Calculated properties

IrO2 (iridium oxide) (space group P42/mnm, #136), rhodium substituting for iridium, rich limits from the elemental reference phases or the onset of spontaneous vacancy formation, neglecting secondary compound phases | optB86b-vdW on r2SCAN geometries (remark: not checked against measurements) | dissolution energy of Rh from bulk Rh (Ir-rich): -0.20 eV | dissolution energy of Rh from bulk Rh (O-rich): -3.04 eV
an extra Zn atom in amorphous SrTiO3, charge +2, Fermi level at mid-gap, mean over cells' lowest sites | PBEsol on r2SCAN geometries (remark: not checked against measurements; a learned potential made the glass) | solution energy with respect to elemental bulk Zn: -0.70 eV | E_sol (ref. free Zn atom): -2.28 eV
Mo3Al intermetallic (space group Pm-3n, #223), scandium substituting for aluminum | PBEsol on r2SCAN geometries (remark: not checked against measurements) | Sc impurity formation energy, referenced to bulk Sc and bulk Al: 1.71 eV
amorphous HfSiO4 with one added Ti atom, in charge state +2, EF = (E_VBM + E_CBM)/2, averaged over the most favourable site per cell | DFT-r2SCAN (remark: not checked against measurements; a learned potential made the glass) | solution energy with respect to elemental bulk Ti: -1.69 eV | E_sol (ref. free Ti atom): -6.33 eV